First-principles data

Q: What does PBEsol, quasi-harmonic to first order give for Mg6ZnBe5Si6O24 [P1]?
A: The orientationally averaged linear TEC α at room temperature (GGA-PBEsol) is 2.1 ppm/°C, the PBEsol mean coefficient of linear thermal expansion (CLTE) between 300 and 1000 K is 4.1 ppm/°C, the Grüneisen γ (PBEsol, 300 K) is 0.33 and the thermal pressure coefficient αK_T at room temperature (PBEsol) is 0.81 MPa/K.

Task: estimate the PBEsol, quasi-harmonic to first order result for rhombohedral CoNi₄Be₈ [R-3m].
Answer: orientationally averaged linear TEC α at room temperature (GGA-PBEsol) 10.6 ppm/°C, PBEsol mean coefficient of linear thermal expansion (CLTE) between 300 and 1000 K 13.0 ppm/°C, Grüneisen γ (PBEsol, 300 K) 1.47 and thermal pressure coefficient αK_T at room temperature (PBEsol) 5.47 MPa/K

Q: What does PBEsol, quasi-harmonic to first order give for beta1-NiZn [P4/mmm]?
A: The orientationally averaged linear TEC α at room temperature (GGA-PBEsol) is 13.2 ppm/°C, the PBEsol mean coefficient of linear thermal expansion (CLTE) between 300 and 1000 K is 14.0 ppm/°C, the Grüneisen γ (PBEsol, 300 K) is 1.97 and the thermal pressure coefficient αK_T at room temperature (PBEsol) is 6.66 MPa/K.

Task: estimate the PBEsol, quasi-harmonic to first order result for cubic Lu₃Au₃Sb₄ [I-43d].
Answer: orientationally averaged linear TEC α at room temperature (GGA-PBEsol) 13.2 ppm/°C, PBEsol mean coefficient of linear thermal expansion (CLTE) between 300 and 1000 K 13.4 ppm/°C, Grüneisen γ (PBEsol, 300 K) 2.06 and thermal pressure coefficient αK_T at room temperature (PBEsol) 3.63 MPa/K

Task: estimate the PBEsol, quasi-harmonic to first order result for orthorhombic ScSbO₄ [Cmmm].
Answer: orientationally averaged linear TEC α at room temperature (GGA-PBEsol) 4.4 ppm/°C, PBEsol mean coefficient of linear thermal expansion (CLTE) between 300 and 1000 K 5.8 ppm/°C, Grüneisen γ (PBEsol, 300 K) 0.87 and thermal pressure coefficient αK_T at room temperature (PBEsol) 2.26 MPa/K

Task: estimate the PBEsol, quasi-harmonic to first order result for Sc3TiCo4 [Im-3m].
Answer: orientationally averaged linear TEC α at room temperature (GGA-PBEsol) 8.8 ppm/°C, PBEsol mean coefficient of linear thermal expansion (CLTE) between 300 and 1000 K 8.8 ppm/°C, Grüneisen γ (PBEsol, 300 K) 1.28 and thermal pressure coefficient αK_T at room temperature (PBEsol) 3.57 MPa/K